Formula & Symmetry & Case & Theory & Result \\
\hline
full-Heusler Co2FeSi & - & Al replacing Co, 1 of 16 replaced & SevenNet-0 (machine-learned potential) & substitution energy 0.78 eV \\
sphalerite zinc telluride & - & vanadium replacing Zn, 25% V-doped & SOGGA11 & net spin moment of the cell 3 μB; largest spin moment on one atom 2.442 μB \\
TiSi3TaC5 & P3m1 & B replacing C (site 2 of 5), 1 of 20 replaced & PET-MAD-S 1.6 (machine-learned potential) & substitution energy 1.48 eV \\
Mn4ZnN3 & P63/mmc & Cd replacing Zn, 25% Cd-doped & HSE06 hybrid DFT & net spin moment of the cell 63.55 μB; largest spin moment on one atom 3.934 μB \\